Formula & Symmetry & System & Theory & Remark & Griffith fracture toughness K_Ic (min. over crack front orientations) [MPa m^0.5] & Mode I critical stress intensity factor from the Griffith criterion, maximized over crack-front directions [MPa m^0.5] \\
\hline
CdSe & #216 & brittle cleavage parallel to the (111) crystallographic plane & DFT-r2SCAN & this method missed its lab check; may depend on the slab's thickness; leaves out plastic flow and lattice trapping & 0.217 & 0.222 \\